DFT results

We ran r2SCAN with HSE06 band edges on Sn on Zn's site in kesterite Cu2ZnSnSe4 (space group I-4) (remark: further charges may be stable) and found that its number of unpaired electrons in the +2 charge state is 0.00 and its number of unpaired electrons in the +1 charge state is 1.